{"formula": "clean Si(001)-2×1 with its top two layers of Ge", "case": "reaction SiH3CH3(g) → SiH2CH3* + H* (dissociative adsorption) at the two atoms of one dimer (bare Ge and bare Ge), 2.36 nm² cell", "xc": "rev-vdW-DF2//r2SCAN+rVV10", "remark": "not checked against measurements", "adsorption energy before reaction (negative if bound) [eV]": -0.39, "reaction energy (from the separated reactants to the product) [eV]": -1.22}
{"formula": "amorphous Si3N4 functionalized with NH2 (4.3/nm²) and NH (4.3/nm²)", "case": "etch step (*N)3Si(OH) + H2O(g) → (*N)2Si(OH)2 + *NH (H2O breaking the Si-N back bond, with a neighbouring group of the surface as the proton's relay), at the Si that starts bonded to O at 1.65, N at 1.73, N at 1.78 and N at 1.79 Å, whose 1.73 Å bond breaks, 1.16 nm² cell", "xc": "r2SCAN+rVV10", "remark": "not checked against measurements; one patch of a glass that a learned potential made; one site of one small amorphous model; the surface is metastable, as it has a lower form", "adsorption energy before reaction (negative if bound) [eV]": -0.87, "reaction energy (from the separated reactants to the product, at the best site found) [eV]": -1.72}
{"formula": "clean adatom-covered Ge(111)-(2×2) surface", "case": "reaction GeH3CH3(g) → GeH2CH3* + H* (dissociative adsorption; GeH2CH3 goes to the Ge rest atom and H to the Ge adatom) at an adatom and the nearest rest atom (bare Ge and bare Ge), 1.66 nm² cell", "xc": "rev-vdW-DF2//r2SCAN+rVV10", "remark": "not checked against measurements", "adsorption energy before reaction (negative if bound) [eV]": -0.29, "reaction energy (from the separated reactants to the product) [eV]": -0.77}
{"formula": "hydroxylated (101) surface of α-cristobalite SiO2, 4.9 OH nm⁻², all single silanols", "case": "reaction O-Cr(acac)2* + H2O → O-Cr(OH)(acac)* + Hacac (co-reactant's ligand exchange; following O-H* + Cr(acac)3 → O-Cr(acac)2* + Hacac; the grafted Cr is bonded to one O and one OH of the surface), 1.63 nm² cell", "xc": "r2SCAN+rVV10", "remark": "not checked against measurements", "adsorption energy before reaction (negative if bound) [eV]": -0.89, "reaction energy (from the separated reactants to the separated products) [eV]": 2.09, "reaction energy (from the separated reactants to the separated products, at the best site found) [eV]": 1.50, "reaction energy (from the separated reactants to the adsorbed products, before desorption) [eV]": 0.20, "desorption energy of the gaseous product [eV]": 1.89}
{"formula": "AlN(10-10) passivated with OH on Al and H on N, one on each top-layer atom", "case": "reaction O-H* + SiH3(NiPr2) → O-SiH3* + HNiPr2 (first ligand exchange), 0.93 nm² cell", "xc": "ωB97M-V//r2SCAN+rVV10", "remark": "not checked against measurements", "adsorption energy before reaction (negative if bound) [eV]": -0.70, "reaction energy (from the separated reactants to the separated products) [eV]": -0.80, "reaction energy (from the separated reactants to the adsorbed products, before desorption) [eV]": -1.49, "desorption energy of the gaseous product [eV]": 0.69}
{"formula": "H:Si(110) surface", "case": "reaction GeH3SiH3(g) + H* → GeH3* + SiH4(g) (exchange with a surface group; the molecule's Ge atom gives one of its own H atoms to the leaving group, and takes the surface's) at a surface Si atom, 1.25 nm² cell", "xc": "HSE06-D3(BJ)//r2SCAN+rVV10 with a ωB97M-V cluster correction", "remark": "not checked against measurements", "adsorption energy before reaction (negative if bound) [eV]": -0.31, "reaction energy (from the separated reactants to the separated products) [eV]": -0.30, "reaction energy (from the separated reactants to the adsorbed products, before desorption) [eV]": -0.51, "desorption energy of the gaseous product [eV]": 0.21}
{"formula": "bare InAs(110)", "case": "etch step HCl(g) → Cl (on 1 In) + H (on 1 As) (HCl splitting its H-Cl bond, starting over In and As), 1.57 nm² cell", "xc": "rev-vdW-DF2//r2SCAN+rVV10", "remark": "not checked against measurements", "adsorption energy before reaction (negative if bound) [eV]": -0.50, "reaction energy (from the separated reactants to the product) [eV]": -0.92, "energy of the same dissociation (from the separated reactants to its lowest product found, which may be bonded otherwise than in the equation) [eV]": -1.07}
{"formula": "Ge(001)-(2×1):H", "case": "reaction Si3H8(g) + H* → Si2H5* + SiH4(g) (exchange with a surface group; the molecule's Si atom gives one of its own H atoms to the leaving group, and takes the surface's) at a surface Sn atom next to Ge, 2.56 nm² cell", "xc": "rev-vdW-DF2//r2SCAN+rVV10", "remark": "not checked against measurements", "adsorption energy before reaction (negative if bound) [eV]": -0.43, "reaction energy (from the separated reactants to the separated products) [eV]": -0.58, "reaction energy (from the separated reactants to the adsorbed products, before desorption) [eV]": -0.75, "desorption energy of the gaseous product [eV]": 0.18}
{"formula": "fluorinated α-phase Al2O3(0001) with 10.2 F per square nanometre", "case": "ligand transfer F* + CCl4 → Cl* + CFCl3, which hands Cl to a top Al atom (originally bonded to 2 O and 2 F), 1.37 nm² cell", "xc": "ωB97M-V//r2SCAN+rVV10", "remark": "not checked against measurements; the starting site has a lower form", "adsorption energy before reaction (negative if bound) [eV]": -0.42, "reaction energy (from the separated reactants to the separated products) [eV]": -0.04, "reaction energy (from the separated reactants to the adsorbed products, before desorption) [eV]": -0.40, "desorption energy of the gaseous product [eV]": 0.36}
{"formula": "hydroxylated monoclinic HfO2(-111) with 2.3 terminal and 2.3 bridging OH/nm²", "case": "reaction O-H* + MoCl5 → O-MoCl4* + HCl (first ligand exchange), 1.31 nm² cell", "xc": "rev-vdW-DF2//r2SCAN+rVV10", "remark": "not checked against measurements; other bonds change too", "adsorption energy before reaction (negative if bound) [eV]": -2.58}
{"formula": "β-Ga2O3(010), hydroxylated, terminal OH 5.8 nm⁻², bridging OH 5.8 nm⁻²", "case": "reaction O-Sn(OMe)3* + H2O → O-Sn(OH)(OMe)2* + MeOH (co-reactant's ligand exchange; following O-H* + Sn(OMe)4 → O-Sn(OMe)3* + MeOH; the grafted Sn is bonded to two O and one OH of the surface), 1.37 nm² cell", "xc": "ωB97M-V//r2SCAN+rVV10", "remark": "not checked against measurements", "adsorption energy before reaction (negative if bound) [eV]": -0.66, "reaction energy (from the separated reactants to the separated products) [eV]": -0.03, "reaction energy (from the separated reactants to the adsorbed products, before desorption) [eV]": -0.40, "desorption energy of the gaseous product [eV]": 0.36}
{"formula": "ZnF2(110)", "case": "ligand transfer F* + SiHCl(CH3)2 → H* + SiFCl(CH3)2, which hands H to a top Zn atom (originally bonded to 5 F), 1.65 nm² cell", "xc": "r2SCAN+rVV10", "remark": "not checked against measurements", "adsorption energy before reaction (negative if bound) [eV]": -1.16, "reaction energy (from the separated reactants to the separated products) [eV]": -0.01, "reaction energy (from the separated reactants to the adsorbed products, before desorption) [eV]": -1.20, "desorption energy of the gaseous product [eV]": 1.19}
{"formula": "clean β2(2×4)-reconstructed GaAs(001)", "case": "reaction CBr4(g) → CBr3* + Br* (dissociative adsorption) at the two atoms of one dimer (bare As and bare As), the dimer is a top one, 2.55 nm² cell", "xc": "rev-vdW-DF2//r2SCAN+rVV10", "remark": "not checked against measurements; the adsorbed state is at another site", "adsorption energy before reaction (negative if bound) [eV]": -0.67}
{"formula": "H-covered 4H-SiC(0001) with bilayer steps", "case": "reaction AlCH3(g) + H* → AlH(CH3)* (insertion in a surface bond) at a surface C atom at a step's edge, 2.62 nm² cell", "xc": "rev-vdW-DF2//r2SCAN+rVV10", "remark": "not checked against measurements", "adsorption energy before reaction (negative if bound) [eV]": -0.28, "reaction energy (from the separated reactants to the product) [eV]": -1.18}